Ag2Y2Te (space group Amm2, #38) was studied in HSE06, where its calculated band-gap energy equals 0.00 eV.

antimony pentoxide (space group Fdd2, #43) ((001) plane strained biaxially by +2%, remaining dimensions unchanged) was studied in HSE06, where its calculated band-gap energy equals 2.41 eV. When Sb2O5 (phase not stated) is measured, the band gap is 3.0 eV (anodic passive film on the metal).

Within optB88-vdW, ZnN6 (space group C2, #5) is found to have a direction-averaged hole mass mh (harmonic mean) of 1.862 m₀.

Within PET-MAD-S 1.6 (machine-learned potential), Zn3CdMgSe5 (space group Imm2, #44) is found to have an atomic volume of 24.6 A^3/atom.

In6S2Se2Te5 (space group C2/m, #12) was studied in r2SCAN+D3(BJ) (remark: without LO-TO splitting), where its highest optical phonon frequency at Γ equals 274 1/cm.

AuSrAs (space group P63/mmc, #194) (at the lattice parameters of SrAgAs) was studied in PBEsol, where its calculated band-gap energy equals 0.00 eV.

Mg2SrAs2 (space group P-3m1, #164) (uniaxial [0001] strain of +1.5%) was studied in PBEsol (remark: without LO-TO splitting), where its highest optical phonon frequency at Γ equals 267 1/cm.

Within AM05, AlZnNi3Ca (space group P2/m, #10) is found to have an atomic volume of 14.6 A^3/atom.

Within LDA, InAsS (space group P21/m) (+0.8% uniaxial strain along [100]) is found to have a calculated band-gap energy of 0.00 eV.

NbPb2ScO6 (space group Amm2, #38) was studied in r2SCAN, where its direction-averaged hole mass mh (harmonic mean) equals 0.622 m₀, its Hill shear modulus equals 50.46 GPa, its Young's modulus (Voigt–Reuss–Hill average) equals 130.7 GPa, its Poisson's ratio (Voigt–Reuss–Hill average) equals 0.295 and its polycrystalline longitudinal sound velocity equals 4.755 km/s.

Within optB88-vdW, MgNaRbCl4 (space group I4mm, #107) is found to have an atomic volume of 27.2 A^3/atom.

tetraarsenic triselenide (space group R-3m, #166) (+1.5% strain along the [1-100] axis, no transverse cell relaxation) was studied in r2SCAN+D3(BJ), where its E_strained − E_unstrained equals 1.837 meV/atom and its uniaxial normal stress (compression negative) equals 1.761 GPa.

Within PBEsol, ScWN3 (space group Ama2) is found to have a calculated band-gap energy of 1.07 eV.

Within HSE06, WTi2Si6 (space group C222) is found to have a D(E) averaged from about 0.2 eV below to about 0.2 eV above EF of 0.195 states/eV per atom.

Within PBEsol, Cu4BaP2 (space group Cmmm, #65) (remark: without LO-TO splitting) is found to have a highest optical phonon frequency at Γ of 344 1/cm.

GaScN2 (space group R-3m, #166) (+2.4% strain along the [11-20] axis, no transverse cell relaxation) was studied in SCAN+rVV10, where its E_strained − E_unstrained equals 7.244 meV/atom and its uniaxial normal stress (compression negative) equals 9.395 GPa.

BiScSb2S6 (space group R3m) was studied in rVV10, where its direction-averaged hole mass mh (harmonic mean) equals 0.837 m₀.

Within r2SCAN, Au5Mn (space group Cmmm, #65) is found to have an atomic volume of 17.2 A^3/atom.

Au2AgNiIn2 (space group C2) (+3% biaxial strain in the (010) plane) was studied in r2SCAN+SOC, where its D(E) averaged from about 0.2 eV below to about 0.2 eV above EF equals 0.406 states/eV per atom.

Within HSE06, ZnNb (space group P4/mmm, #123) is found to have a C13 of 112.9 GPa, a C33 of 202.5 GPa, a C44 of 131.2 GPa, a Poisson's ratio (Voigt–Reuss–Hill average) of 0.284, a polycrystalline longitudinal sound velocity of 5.543 km/s and a vt (polycrystal) of 3.042 km/s.

MgAuAl (space group Cmcm) was studied in HSE06, where its D(E) averaged from about 0.2 eV below to about 0.2 eV above EF equals 0.259 states/eV per atom.

GaHf2Sb3 (space group P-4m2, #115) was studied in r2SCAN, where its lowest q = 0 optical phonon frequency ν_opt (minus sign if imaginary) equals 76.37 1/cm.

Within HSE06, Cu2NaTlSe2 (space group P-3m1, #164) (remark: doubtful: it includes the strain energy of another functional's geometry) is found to have an enthalpy of formation of -0.57 eV per atom.

8H-silicon carbide (external pressure of 4 GPa) was studied in HISS, where its calculated Eg^dir equals 4.464 eV. Measurements on SiC (cubic, F-43m) at ambient pressure find a smallest direct gap of 6.0 eV (300 K).